First-principles data

We ran HSE06 ΔSCF on r2SCAN+rVV10 geometries on a surface Si atom (bonded to 3 Si, and to C of the adsorbate; 0.4 Å below the adsorbate-free surface's top heavy atom) beside intact adsorbed hexafluoroacetylacetone (enol) on bare Si(100), with buckled dimers (p(2×2)) (coverage 0.85 per nm²) (remark: its lab check passed, but had no case like this) and found that its Si 2p3/2 BE (vs. E_vac of the adsorbate-free surface, one-point calibration to experiment) is 104.67 eV and its Si 2p3/2 relative binding energy (substrate line set to zero) is 0.37 eV.